D023 MnPd3 (I4/mmm) was studied in r²SCAN, where its calculated band gap equals 0.0 eV.